We ran HSEsol on Ti6MoCu (I4/mmm, No. 139) and found that its D(E) averaged from about 0.4 eV below to about 0.4 eV above E_F is 0.906 states/eV per atom.
When the V(Al)⁰ defect (next to 4 Co and 4 Ni) in Co2NiAl3 (P4/mmm, No. 123) (24-atom cell) is calculated with mBEEF, the D(E) averaged from about 0.4 eV below to about 0.4 eV above E_F is 0.437 states/eV per atom.
We ran DFT (r2SCAN) on the V(La)⁰ defect in BaLaFeO4 (I4mm, No. 107) (35-atom cell) and found that its D(E) averaged from about 0.4 eV below to about 0.4 eV above E_F is 0.100 states/eV per atom, its spin polarization near the Fermi level is 81.90 %, its total magnetization of the cell is 22 Bohr magnetons and its highest spin moment of any atom is 3.642 Bohr magnetons.
When Ta2RhC (R-3m, No. 166) is calculated with rev-vdW-DF2, the D(E) averaged from about 0.4 eV below to about 0.4 eV above E_F is 0.550 states/eV per atom.
We ran r2SCAN+D3(BJ)-ATM+SOC on the Hg(In) defect in La3Rh2In3 (P31m, No. 157) (1 in 9) and found that its D(E) averaged from about 0.4 eV below to about 0.4 eV above E_F is 0.691 states/eV per atom.
We ran mBEEF on Ag11AuSn4 (Pm, No. 6) (far pair) (remark: doubtful) and found that its D(E) averaged from about 0.4 eV below to about 0.4 eV above E_F is 0.279 states/eV per atom.
We ran BEEF-vdW on NiAgCu2In8 (C222, No. 21) and found that its D(E) averaged from about 0.4 eV below to about 0.4 eV above E_F is 0.396 states/eV per atom.
When the Nb(Hg)⁰ defect in Hg2NbF6 (P-31m, No. 162) (27-atom cell) is calculated with DFT-LDA, the D(E) averaged from about 0.4 eV below to about 0.4 eV above E_F is 0.336 states/eV per atom.
When Y2Co3Al (R-3m, No. 166) is calculated with DFT-LDA, the D(E) averaged from about 0.4 eV below to about 0.4 eV above E_F is 1.137 states/eV per atom.
We ran DFT-LDA on Pd5AuAl6 (P2/m) and found that its D(E) averaged from about 0.4 eV below to about 0.4 eV above E_F is 0.273 states/eV per atom.
We ran DFT (r2SCAN) on the Pt(Mn) defect (4-fold site) in YMn7O12 (Im-3, No. 204) (1 in 14) (remark: not the ground state) and found that its D(E) averaged from about 0.4 eV below to about 0.4 eV above E_F is 0.160 states/eV per atom, its spin polarization near the Fermi level is 98.92 %, its total magnetization of the cell is 51 Bohr magnetons and its highest spin moment of any atom is 3.933 Bohr magnetons.
We ran DFT (r2SCAN) on RuIr3Pt2Ni2Si8 (Cm) and found that its D(E) averaged from about 0.4 eV below to about 0.4 eV above E_F is 0.292 states/eV per atom and its enthalpy of mixing ΔH_mix from the Amm2 end members Ir2PtNiSi4 and Ru2PtNiSi4 is -6.774 meV atom⁻¹.
We ran DFT (PBEsol) on the In(Mg)⁰ defect in Mg3In (P6_3/mmc, No. 194) (24-atom cell) and found that its D(E) averaged from about 0.4 eV below to about 0.4 eV above E_F is 0.416 states/eV per atom.
We ran DFT (r2SCAN) on Cr substituting for Mn in Ag4Mn3Te8 (R-3m) (1 in 6) and found that its D(E) averaged from about 0.4 eV below to about 0.4 eV above E_F is 0.473 states/eV per atom, its spin polarization near the Fermi level is 40.30 %, its total magnetization of the cell is 20.76 Bohr magnetons and its highest spin moment of any atom is 4.121 Bohr magnetons.
We ran DFT (r2SCAN) on the Hf(Ta) defect (site 3 of 4) in Ta4V2C3 (P3m1, No. 156) (1 in 16) and found that its D(E) averaged from about 0.4 eV below to about 0.4 eV above E_F is 0.386 states/eV per atom.
We ran r2SCAN+D3(BJ) on the v(N)⁰ defect in Sc2VInN (P4/mmm, No. 123) (30-atom cell) and found that its D(E) averaged from about 0.4 eV below to about 0.4 eV above E_F is 0.524 states/eV per atom, its spin polarization near the Fermi level is 11.67 %, its total magnetization of the cell is 15.74 Bohr magnetons and its highest spin moment of any atom is 2.056 Bohr magnetons.